{"formula": "rhombohedral Hf3TiS8", "sg": "R-3m", "xc": "r²SCAN+D3(BJ)", "computed energy gap [eV]": 0.85}
{"formula": "tetragonal AuCu8(110)", "sg": "I4/mmm", "case": "10.9 Å film", "xc": "PET-OMAD-S (machine-learned potential)", "specific surface energy [J/m^2]": 1.94}
{"formula": "triclinic LaCu2Zn10", "sg": "P-1", "case": "V_Cu (q = 0), 26-atom cell, from the pure elements", "xc": "BEEF-vdW", "remark": "doubtful: it includes the strain energy of another functional's geometry", "defect formation enthalpy ΔH_f [eV]": 0.77}
{"formula": "orthorhombic Cu2CdSnS2Se2", "sg": "Fmm2", "case": "Bi_Se, 1 in 8", "xc": "HSE", "energy of substitution [eV]": 2.11}